Simulation summary

formula, space group, case, theory, result
Nb3Ru, "Fm-3m, no. 225", -, SOGGA, density of states N(E) averaged over approximately EF ± 0.2 eV 0.554 states/eV per atom; Fermi velocity averaged over the Fermi surface 5.399 10⁵ m/s; intraband plasma frequency ωp (isotropic average) 5.950 eV; ρ × λ (directional average) 9.677 10⁻¹⁶ Ω m²
SrRhZn, "P-6m2, no. 187", -, DFT-PBEsol, density of states N(E) averaged over approximately EF ± 0.2 eV 0.346 states/eV per atom; Fermi velocity averaged over the Fermi surface 6.814 10⁵ m/s; shear modulus (VRH average) 25.30 GPa; VRH Young's modulus 67.06 GPa; C11 123.9 GPa; C12 78.33 GPa
SnGe, "Cmc21, no. 36", -, DFT-PBEsol, density of states N(E) averaged over approximately EF ± 0.2 eV 0.536 states/eV per atom; Fermi velocity averaged over the Fermi surface 7.860 10⁵ m/s; intraband plasma frequency ωp (isotropic average) 6.684 eV; ρ × λ (directional average) 11.37 10⁻¹⁶ Ω m²
WV2Si6, "C222, no. 21", -, HSE12, density of states N(E) averaged over approximately EF ± 0.2 eV 0.151 states/eV per atom
Sc2CoIn, P4/mmm, -1.5% biaxial strain in the (100) plane, DFT-HSE06, density of states N(E) averaged over approximately EF ± 0.2 eV 0.354 states/eV per atom; spin polarisation near the Fermi level -0.15 %; largest local spin magnetic moment μ_spin 1.820 μB; strain energy per atom 3.026 meV/atom; avg. in-plane stress (+ = tension) -1.865 GPa
rock-salt GeC, -, -, DFT-PBEsol, density of states N(E) averaged over approximately EF ± 0.2 eV 0.424 states/eV per atom; Fermi velocity averaged over the Fermi surface 6.995 10⁵ m/s; relative total energy (R3m phase taken as zero) 782.8 meV/atom
SrNiBr6, R-3m, -, rSCAN, density of states N(E) averaged over approximately EF ± 0.2 eV 0.240 states/eV per atom
Cu3O, "P6322, no. 182", -, DFT (LDA), density of states N(E) averaged over approximately EF ± 0.2 eV 0.160 states/eV per atom